First-principles data

Task: estimate the DFT-r2SCAN result for fluorine substituting for oxygen in amorphous indium zinc oxide with In:Zn = 2:1 (at an O site originally bonded to In at 2.05 Å, In at 2.11 Å, In at 2.13 Å, Fermi level at the conduction band minimum, against ½F2 and ½O2) (remark: a learned potential made the glass; not checked against measurements; one site in one model).
Answer: formation energy (charge +1) -1.49 eV

Q: What does RPBE//rev-vdW-DF2 give for MoCl₂ on Si-terminated tetragonal MoSi₂(112) (remark: the same calculation in rev-vdW-DF2 missed its lab check)?
A: The formation energy (against Mo(s), HCl(g) and H2(g)) is -2.27 eV.

Q: What does rev-vdW-DF2 give for c-[C(C(C)(CH₃))CHCHC(C)CHCH] adsorbed on Ru(101̄1) (remark: this method missed its lab check)?
A: The formation energy (against CH4(g) and H2(g)) is 7.76 eV.

Q: What does DFT-HSE06 give for interstitial fluorine in amorphous InGaZnO₄ (at a site where it rests at charge -1 as a fluoride ion, with F bonded to In at 2.08 Å, In at 2.15 Å, Fermi level at the conduction band minimum, against ½F2) (remark: a learned potential made the glass; not checked against measurements; one site in one model)?
A: The formation energy (charge -1) is -2.88 eV.

Q: What does optB88-vdW//rev-vdW-DF2 give for adsorbed MoCl on Mo(321) with preadsorbed Cl at 7.2 atoms/nm² (1.11 nm² cell) (remark: the same calculation in rev-vdW-DF2 missed its lab check on clean surfaces; the layer rearranges into a higher form than its reference, and a lower one may exist; an adsorbed state may be short-lived)?
A: The formation energy (against Mo(s), HCl(g) and H2(g)) is -0.09 eV and the change in adsorption energy from the clean surface (positive if weaker) is 1.79 eV.

Task: estimate the RPBE//rev-vdW-DF2 result for MeCp adsorbed on Al/Sc-terminated Al3Sc(111) (remark: the same calculation in rev-vdW-DF2 missed its lab check).
Answer: formation energy (against CH4(g) and H2(g)) 6.64 eV

Q: What does DFT-HSE06 give for an interstitial O2 molecule in amorphous In-Ga-Zn oxide (In:Ga:Zn = 4:2:3) (at a site beside a void where it rests at charge -1 as a superoxide ion, with O bonded to Zn at 2.10 Å, Zn at 2.17 Å, and O bonded to Zn at 2.05 Å, Zn at 2.48 Å, Fermi level at the conduction band minimum, against O2 gas) (remark: a learned potential made the glass; not checked against measurements, and a related check on crystals missed; without dispersion; one site in one model; includes a lasting rearrangement of the glass)?
A: The formation energy (charge -1) is 0.73 eV.

Q: What does DFT-HSE06 give for substitutional Cl at the O site in amorphous Ga₂O₃ (at an O site originally bonded to Ga at 1.83 Å, Ga at 1.91 Å, Ga at 1.92 Å, Fermi level at the conduction band minimum, against ½Cl2 and ½O2) (remark: a learned potential made the glass; not checked against measurements; one site in one model; the ion has left its site, so it's more like an interstitial near a neutral vacancy)?
A: The formation energy (charge -1) is 3.21 eV.

Task: estimate the DFT-r2SCAN result for a-In-Ga-Zn-O (In:Ga:Zn = 2:1:1) containing an F_i defect (mean over sites, Fermi level at the conduction band minimum, against ½F2) (remark: a learned potential made the glass; not checked against measurements).
Answer: formation energy (charge -1) -3.02 eV

Q: What does RPBE//rev-vdW-DF2 give for AlI₂ on the mixed aluminum/nickel-terminated NiAl (110) surface (remark: the same calculation in rev-vdW-DF2 missed its lab check; some starts fell apart, so it may be short-lived)?
A: The formation energy (against Al(s), HI(g) and H2(g)) is -2.68 eV.

Q: What does DFT-r2SCAN give for Cl on O's site in amorphous In-Ga oxide (In:Ga = 1:1) (at an O site originally bonded to Ga at 2.02 Å, In at 2.09 Å, In at 2.17 Å, In at 2.33 Å, Fermi level at the conduction band minimum, against ½Cl2 and ½O2) (remark: a learned potential made the glass; not checked against measurements; one site in one model)?
A: The formation energy (charge +1) is 2.25 eV.

Task: estimate the RPBE//rev-vdW-DF2 result for CH₂CH adsorbed on the silicon-terminated (021) face of the C49 polymorph of TiSi₂ (a axis shortest, b axis longest) (remark: the same calculation in rev-vdW-DF2 missed its lab check).
Answer: formation energy (against CH4(g) and H2(g)) 2.26 eV

Task: estimate the DFT-r2SCAN result for N occupying the oxygen site in amorphous 2:2:1 In-Ga-Zn oxide (at an O site originally bonded to Ga at 1.83 Å, Ga at 1.87 Å, In at 2.19 Å, Fermi level at the conduction band minimum, against ½N2 and ½O2) (remark: a learned potential made the glass; not checked against measurements, and a related check on crystals missed; a single hole may be bound too weakly; one site in one model).
Answer: formation energy (charge 0) 4.97 eV

Task: estimate the rev-vdW-DF2 result for adsorbed SiClCH₃ on Ni(111) (remark: this method missed its lab check).
Answer: formation energy (against CH4(g), SiH4(g), HCl(g) and H2(g)) -2.08 eV

Task: estimate the RPBE//rev-vdW-DF2 result for adsorbed CH₂N(CH₂)CH₂C(CH₂)O on Cu(111) (remark: the same calculation in rev-vdW-DF2 missed its lab check).
Answer: formation energy (against CH4(g), H2O(g), NH3(g) and H2(g)) 9.28 eV

Task: estimate the optB88-vdW//rev-vdW-DF2 result for CNH on the mixed cobalt/silicon-terminated CoSi₂ (110) surface (remark: the same calculation in rev-vdW-DF2 missed its lab check).
Answer: formation energy (against CH4(g), NH3(g) and H2(g)) 1.91 eV